Relaxed structures from a DFT study of interstitial Li at the C core of the Lomer edge dislocation in SiC (F-43m)

They can include metastable forms and reference structures, such as a clean host or a free molecule. Learned potentials proposed many of the starting structures, and made any amorphous part.

The defect in the dipole's cell (C280LiSi280, charge +1), relaxed in r2SCAN:
561
Lattice="15.3561 -15.482 -1.5404 15.3562 15.482 1.5401 0 0 12.3218" pbc="T T T"
Si 15.314 -13.822 0
C 13.915 -12.655 0
C 16.968 -12.727 0
Si 15.745 -9.399 0
Si 18.825 -9.447 -0.001
Si 12.737 -9.32 0
Si 9.73 -9.206 0
C 20.431 -8.356 -0.002
C 14.276 -8.265 0
C 17.313 -8.305 0
C 8.188 -8.195 0
C 11.271 -8.207 0
Si 6.649 -5.161 0
Si 9.725 -5.161 0
Si 12.732 -5.072 0
Si 15.726 -4.991 -0.001
Si 18.809 -4.955 -0.006
Si 21.966 -4.879 -0.002
Si 25.139 -4.891 -0.008
C 8.187 -4.176 0
C 5.179 -4.059 0
C 11.196 -4.059 0
C 14.162 -3.906 0
C 17.21 -3.86 -0.001
C 20.33 -3.793 -0.011
C 26.756 -3.793 -0.001
C 23.56 -3.697 -0.013
Si 7.037 -1.039 0
Si 9.336 -1.04 0
Si 4.178 -0.678 0
Si 12.194 -0.677 0
Si 1.128 -0.584 0
Si 15.243 -0.581 -0.002
Si 18.339 -0.504 -0.009
Si 28.739 -0.515 -0.002
Si 25.552 -0.353 -0.011
Si 21.537 -0.35 -0.009
C 15.067 -14.908 1.54
Si 14.073 -11.565 1.54
Si 17.122 -11.635 1.54
C 18.759 -10.563 1.54
C 15.664 -10.491 1.54
C 12.678 -10.375 1.54
Si 8.188 -7.182 1.54
Si 11.272 -7.186 1.54
Si 14.285 -7.197 1.54
Si 17.32 -7.196 1.54
Si 20.427 -7.217 1.537
C 6.641 -6.176 1.54
C 9.734 -6.176 1.54
C 12.778 -6.118 1.54
C 15.787 -6.083 1.54
C 18.868 -6.074 1.54
C 21.99 -6.051 1.531
Si 8.187 -3.174 1.54
Si 5.251 -3.017 1.54
Si 11.122 -3.017 1.54
Si 14.033 -2.822 1.54
Si 17.075 -2.759 1.537
Si 20.182 -2.655 1.489
Si 26.858 -2.671 1.537
Si 23.655 -2.538 1.486
C 6.771 -2.048 1.54
C 9.602 -2.048 1.54
C 3.93 -1.759 1.54
C 12.442 -1.758 1.54
C 15.456 -1.669 1.54
C 18.534 -1.603 1.535
C 28.536 -1.613 1.54
C 21.732 -1.455 1.537
C 25.342 -1.478 1.533
Si 6.233 1.433 1.54
Si 10.139 1.434 1.54
Si 3.047 1.596 1.54
Si 13.325 1.597 1.54
Si 16.411 1.665 1.539
Si 19.428 1.772 1.533
Si 27.65 1.759 1.539
Si 22.254 2.1 1.534
Si 24.832 2.088 1.539
C 8.188 2.408 1.54
C 4.779 2.655 1.54
C 11.595 2.654 1.54
C 14.761 2.756 1.54
C 17.81 2.833 1.539
C 26.386 3.047 1.54
C 20.698 3.052 1.539
C 23.546 3.327 1.539
Si 6.622 5.94 1.539
Si 9.757 5.94 1.539
Si 12.906 6.037 1.54
Si 15.985 6.085 1.54
Si 18.994 6.164 1.54
Si 22.003 6.277 1.54
C 8.19 7.107 1.538
C 11.301 7.127 1.54
C 14.419 7.176 1.54
C 17.455 7.217 1.54
C 20.461 7.275 1.54
Si 18.998 10.41 1.54
Si 12.92 10.529 1.539
Si 16.004 10.492 1.54
C 14.52 11.621 1.54
C 17.568 11.575 1.54
Si 15.314 -13.822 3.081
C 13.915 -12.655 3.08
C 16.968 -12.727 3.08
Si 15.745 -9.399 3.08
Si 18.824 -9.448 3.08
Si 12.737 -9.32 3.081
Si 9.73 -9.206 3.081
C 20.431 -8.356 3.08
C 14.276 -8.265 3.08
C 17.313 -8.306 3.08
C 8.188 -8.195 3.081
C 11.271 -8.207 3.081
Si 6.649 -5.161 3.081
Si 9.725 -5.161 3.08
Si 12.732 -5.073 3.081
Si 15.726 -4.991 3.08
Si 18.809 -4.954 3.08
Si 21.966 -4.967 3.081
Si 25.146 -4.894 3.08
C 8.187 -4.176 3.081
C 5.179 -4.059 3.081
C 11.196 -4.059 3.08
C 14.162 -3.906 3.08
C 17.212 -3.858 3.08
C 20.332 -3.781 3.08
C 26.757 -3.792 3.08
C 23.569 -3.686 3.081
Li 21.917 -2.617 3.081
Si 7.037 -1.039 3.081
Si 9.336 -1.04 3.08
Si 4.177 -0.678 3.081
Si 12.194 -0.677 3.08
Si 1.127 -0.584 3.081
Si 15.24 -0.581 3.08
Si 18.335 -0.505 3.08
Si 28.739 -0.516 3.08
Si 25.548 -0.355 3.08
Si 21.499 -0.279 3.081
C 5.896 0.377 3.08
C 10.477 0.377 3.08
C 2.798 0.514 3.081
C 13.574 0.515 3.08
C 16.658 0.577 3.081
C 19.741 0.688 3.081
C 27.325 0.669 3.08
C 22.722 1.088 3.08
C 24.358 1.066 3.081
Si 8.188 3.573 3.08
Si 4.906 3.758 3.08
Si 11.469 3.759 3.08
Si 14.608 3.85 3.081
Si 17.655 3.922 3.08
Si 20.608 4.105 3.081
Si 26.479 4.101 3.08
Si 23.545 4.292 3.08
C 6.596 4.782 3.08
C 9.78 4.781 3.08
C 12.972 4.92 3.081
C 16.066 4.992 3.081
C 19.053 5.109 3.081
C 22.013 5.27 3.08
C 25.075 5.27 3.08
Si 8.197 8.259 3.077
Si 11.305 8.272 3.08
Si 14.411 8.286 3.08
Si 17.446 8.286 3.08
Si 20.46 8.296 3.08
C 9.747 9.444 3.079
C 12.868 9.405 3.08
C 15.945 9.399 3.08
C 18.954 9.364 3.081
Si 14.644 12.721 3.08
Si 17.693 12.659 3.08
C 16.269 13.811 3.08
C 15.067 -14.908 4.621
Si 14.073 -11.565 4.621
Si 17.122 -11.634 4.621
C 18.759 -10.562 4.621
C 15.664 -10.491 4.621
C 12.678 -10.375 4.621
Si 8.188 -7.182 4.621
Si 11.272 -7.186 4.621
Si 14.285 -7.197 4.621
Si 17.32 -7.196 4.621
Si 20.427 -7.217 4.624
C 6.641 -6.176 4.621
C 9.735 -6.176 4.621
C 12.778 -6.118 4.621
C 15.787 -6.083 4.621
C 18.868 -6.074 4.621
C 21.99 -6.051 4.63
Si 8.187 -3.174 4.621
Si 5.251 -3.017 4.621
Si 11.122 -3.017 4.621
Si 14.033 -2.822 4.621
Si 17.075 -2.759 4.623
Si 26.858 -2.671 4.624
C 6.771 -2.048 4.621
C 9.602 -2.048 4.621
C 3.93 -1.759 4.621
C 12.442 -1.758 4.621
C 15.456 -1.669 4.621
C 18.534 -1.603 4.626
C 28.536 -1.613 4.621
C 21.732 -1.455 4.624
C 25.342 -1.478 4.628
Si 6.233 1.433 4.621
Si 10.14 1.434 4.621
Si 3.047 1.596 4.621
Si 13.325 1.597 4.621
Si 16.411 1.665 4.622
Si 19.428 1.772 4.628
Si 27.65 1.759 4.622
Si 22.254 2.1 4.627
Si 24.832 2.088 4.622
C 8.188 2.408 4.621
C 4.779 2.655 4.621
C 11.595 2.654 4.621
C 14.761 2.756 4.621
C 17.81 2.833 4.622
C 26.386 3.047 4.62
C 20.698 3.052 4.622
C 23.546 3.327 4.622
Si 6.622 5.939 4.621
Si 9.757 5.939 4.621
Si 12.907 6.036 4.621
Si 15.985 6.085 4.621
Si 18.994 6.164 4.621
Si 22.003 6.277 4.621
C 8.19 7.107 4.621
C 11.302 7.126 4.621
C 14.419 7.176 4.621
C 17.455 7.217 4.621
C 20.461 7.275 4.621
Si 18.998 10.41 4.621
Si 12.922 10.528 4.621
Si 16.004 10.491 4.621
C 14.521 11.621 4.621
C 17.569 11.575 4.621
Si 20.181 -2.655 4.672
Si 23.655 -2.538 4.675
Si 15.315 -13.821 6.161
C 13.917 -12.654 6.161
C 16.968 -12.726 6.161
Si 15.746 -9.399 6.161
Si 18.825 -9.447 6.162
Si 12.737 -9.32 6.161
Si 9.73 -9.206 6.162
C 20.431 -8.356 6.163
C 14.276 -8.265 6.161
C 17.313 -8.305 6.161
C 8.188 -8.195 6.161
C 11.271 -8.207 6.161
Si 6.649 -5.161 6.161
Si 9.725 -5.161 6.161
Si 12.732 -5.072 6.161
Si 15.726 -4.991 6.162
Si 18.809 -4.955 6.167
Si 21.967 -4.879 6.163
Si 25.139 -4.89 6.169
C 8.187 -4.176 6.161
C 5.179 -4.059 6.161
C 11.196 -4.059 6.161
C 14.162 -3.906 6.161
C 17.211 -3.86 6.162
C 20.33 -3.793 6.172
C 26.756 -3.793 6.162
C 23.56 -3.697 6.174
Si 7.037 -1.039 6.161
Si 9.336 -1.04 6.161
Si 4.178 -0.678 6.161
Si 12.194 -0.677 6.161
Si 1.128 -0.584 6.161
Si 15.243 -0.581 6.163
Si 18.339 -0.504 6.17
Si 28.739 -0.515 6.163
Si 25.552 -0.353 6.172
Si 21.537 -0.35 6.17
C 5.896 0.377 6.161
C 10.477 0.377 6.161
C 2.798 0.514 6.161
C 13.574 0.515 6.161
C 16.659 0.578 6.162
C 19.753 0.676 6.162
C 27.329 0.672 6.162
C 22.724 1.069 6.159
C 24.363 1.067 6.161
Si 8.188 3.573 6.161
Si 4.906 3.758 6.161
Si 11.469 3.759 6.161
Si 14.608 3.85 6.162
Si 17.655 3.922 6.163
Si 20.608 4.105 6.163
Si 26.479 4.101 6.161
Si 23.545 4.292 6.163
C 6.596 4.782 6.161
C 9.78 4.781 6.162
C 12.972 4.92 6.161
C 16.066 4.993 6.162
C 19.053 5.109 6.162
C 22.014 5.271 6.161
C 25.076 5.27 6.162
Si 8.197 8.259 6.165
Si 11.305 8.272 6.162
Si 14.411 8.286 6.161
Si 17.446 8.286 6.161
Si 20.46 8.296 6.161
C 9.747 9.444 6.163
C 12.868 9.405 6.161
C 15.945 9.399 6.161
C 18.954 9.364 6.161
Si 14.644 12.722 6.162
Si 17.693 12.659 6.161
C 16.269 13.811 6.161
C 15.067 -14.907 7.701
Si 14.074 -11.565 7.701
Si 17.122 -11.634 7.701
C 18.759 -10.562 7.702
C 15.664 -10.491 7.701
C 12.678 -10.375 7.701
Si 8.188 -7.182 7.701
Si 11.272 -7.186 7.701
Si 14.285 -7.197 7.701
Si 17.321 -7.196 7.702
Si 20.433 -7.206 7.702
Si 23.547 -7.211 7.702
C 6.641 -6.176 7.701
C 9.735 -6.176 7.701
C 12.778 -6.118 7.701
C 15.786 -6.083 7.702
C 18.865 -6.077 7.703
C 21.989 -6.032 7.7
Si 8.187 -3.174 7.701
Si 5.251 -3.017 7.701
Si 11.123 -3.017 7.701
Si 14.037 -2.822 7.702
Si 17.09 -2.758 7.703
Si 20.25 -2.662 7.71
Si 26.839 -2.667 7.703
Si 23.551 -2.53 7.711
C 6.771 -2.048 7.701
C 9.603 -2.048 7.701
C 3.93 -1.759 7.701
C 12.444 -1.758 7.701
C 15.462 -1.67 7.701
C 18.554 -1.609 7.702
C 28.531 -1.613 7.701
C 21.768 -1.479 7.7
C 25.321 -1.479 7.703
Si 6.234 1.433 7.701
Si 10.14 1.434 7.701
Si 3.047 1.596 7.702
Si 13.325 1.597 7.702
Si 16.413 1.665 7.703
Si 19.435 1.764 7.704
Si 27.651 1.76 7.703
Si 22.255 2.089 7.703
Si 24.833 2.088 7.702
C 8.188 2.408 7.702
C 4.779 2.655 7.702
C 11.595 2.654 7.701
C 14.761 2.757 7.702
C 17.813 2.831 7.702
C 20.7 3.049 7.701
C 26.387 3.047 7.701
C 23.544 3.323 7.701
Si 6.622 5.94 7.702
Si 9.757 5.94 7.702
Si 12.906 6.037 7.702
Si 15.985 6.085 7.702
Si 18.994 6.165 7.702
Si 22.003 6.277 7.702
C 8.19 7.107 7.704
C 11.301 7.127 7.702
C 14.419 7.176 7.702
C 17.455 7.217 7.702
C 20.461 7.275 7.701
Si 18.998 10.41 7.701
Si 12.92 10.529 7.703
Si 16.004 10.492 7.702
C 14.52 11.621 7.701
C 17.568 11.575 7.701
Si 15.315 -13.821 9.241
C 13.917 -12.654 9.241
C 16.968 -12.726 9.241
Si 15.745 -9.399 9.241
Si 18.826 -9.445 9.241
Si 12.737 -9.32 9.241
Si 9.73 -9.206 9.241
C 20.433 -8.352 9.241
C 14.276 -8.266 9.241
C 17.312 -8.307 9.241
C 8.188 -8.195 9.241
C 11.271 -8.207 9.241
Si 6.649 -5.161 9.242
Si 9.725 -5.161 9.242
Si 12.733 -5.072 9.241
Si 15.728 -4.99 9.241
Si 18.815 -4.95 9.241
Si 21.966 -4.877 9.241
Si 25.128 -4.881 9.241
C 8.188 -4.176 9.242
C 5.178 -4.059 9.242
C 11.197 -4.059 9.241
C 14.163 -3.906 9.241
C 17.213 -3.86 9.241
C 20.337 -3.791 9.241
C 26.751 -3.792 9.241
C 23.545 -3.691 9.241
Si 7.038 -1.039 9.242
Si 9.337 -1.04 9.241
Si 4.178 -0.678 9.242
Si 12.195 -0.677 9.241
Si 1.127 -0.584 9.242
Si 15.246 -0.582 9.241
Si 18.349 -0.511 9.241
Si 28.737 -0.515 9.241
Si 21.547 -0.358 9.241
Si 25.544 -0.36 9.241
C 5.896 0.377 9.242
C 10.478 0.377 9.242
C 2.798 0.514 9.242
C 13.575 0.514 9.241
C 16.662 0.577 9.241
C 19.759 0.674 9.241
C 27.328 0.672 9.241
C 22.726 1.069 9.241
C 24.363 1.068 9.241
Si 8.188 3.574 9.242
Si 4.906 3.759 9.242
Si 11.469 3.759 9.242
Si 14.608 3.85 9.241
Si 17.656 3.92 9.242
Si 20.609 4.103 9.241
Si 26.479 4.101 9.241
Si 23.544 4.29 9.241
C 6.596 4.782 9.242
C 9.78 4.782 9.242
C 12.972 4.92 9.242
C 16.067 4.992 9.242
C 19.054 5.108 9.242
C 22.014 5.27 9.241
C 25.075 5.269 9.241
Si 11.303 8.273 9.243
Si 14.41 8.287 9.242
Si 17.446 8.286 9.242
Si 20.459 8.296 9.242
C 9.747 9.442 9.244
C 12.867 9.405 9.242
C 15.945 9.399 9.242
C 18.954 9.364 9.241
Si 14.64 12.722 9.242
Si 17.692 12.66 9.242
C 16.268 13.811 9.241
C 15.067 -14.908 10.781
Si 14.073 -11.565 10.782
Si 17.122 -11.634 10.781
C 18.759 -10.562 10.781
C 15.664 -10.491 10.782
C 12.678 -10.375 10.782
Si 8.188 -7.182 10.782
Si 11.272 -7.186 10.781
Si 14.285 -7.197 10.781
Si 17.321 -7.196 10.781
Si 20.433 -7.206 10.781
Si 23.546 -7.21 10.781
C 6.641 -6.176 10.782
C 9.734 -6.176 10.782
C 12.777 -6.118 10.782
C 15.786 -6.083 10.781
C 18.864 -6.077 10.78
C 21.989 -6.032 10.783
Si 8.187 -3.174 10.782
Si 5.251 -3.017 10.782
Si 11.123 -3.017 10.782
Si 14.037 -2.822 10.781
Si 17.09 -2.758 10.78
Si 20.25 -2.662 10.773
Si 26.839 -2.667 10.78
Si 23.551 -2.53 10.772
C 6.771 -2.048 10.782
C 9.603 -2.048 10.782
C 3.93 -1.759 10.782
C 12.444 -1.758 10.782
C 15.462 -1.67 10.782
C 18.554 -1.609 10.781
C 28.531 -1.613 10.781
C 21.768 -1.479 10.783
C 25.321 -1.479 10.78
Si 6.234 1.433 10.782
Si 10.14 1.434 10.782
Si 3.047 1.596 10.782
Si 13.325 1.597 10.781
Si 16.413 1.665 10.78
Si 19.435 1.764 10.779
Si 27.652 1.76 10.78
Si 22.255 2.089 10.78
Si 24.833 2.088 10.78
C 8.188 2.408 10.782
C 4.779 2.655 10.782
C 11.595 2.654 10.782
C 14.761 2.757 10.781
C 17.813 2.831 10.781
C 20.7 3.049 10.781
C 26.387 3.047 10.782
C 23.544 3.323 10.782
Si 6.622 5.943 10.782
Si 9.755 5.942 10.782
Si 12.906 6.037 10.782
Si 15.985 6.085 10.781
Si 18.994 6.165 10.781
Si 22.003 6.277 10.781
C 8.188 7.111 10.782
C 11.302 7.126 10.782
C 14.419 7.176 10.782
C 17.455 7.217 10.781
C 20.461 7.275 10.782
Si 18.998 10.41 10.782
Si 12.916 10.531 10.782
Si 16.002 10.492 10.782
C 14.518 11.621 10.782
C 17.568 11.575 10.782
C 5.896 0.377 12.322
C 10.477 0.377 12.322
C 2.798 0.514 12.322
C 13.574 0.515 12.322
C 16.659 0.578 12.32
C 19.753 0.676 12.321
C 27.329 0.672 12.32
C 22.724 1.069 12.323
C 24.363 1.067 12.322
Si 8.188 3.574 12.322
Si 4.906 3.759 12.322
Si 11.469 3.759 12.322
Si 14.608 3.85 12.321
Si 17.655 3.922 12.32
Si 20.608 4.105 12.32
Si 26.479 4.101 12.321
Si 23.545 4.292 12.32
C 6.596 4.782 12.321
C 9.78 4.781 12.321
C 12.972 4.92 12.322
C 16.066 4.992 12.321
C 19.053 5.109 12.321
C 22.014 5.271 12.321
C 25.076 5.27 12.321
Si 11.303 8.273 12.32
Si 14.41 8.287 12.321
Si 17.446 8.286 12.322
Si 20.459 8.296 12.322
C 9.747 9.442 12.319
C 12.867 9.405 12.321
C 15.945 9.399 12.322
C 18.954 9.364 12.322
Si 14.64 12.722 12.321
Si 17.692 12.66 12.322
C 16.268 13.811 12.322
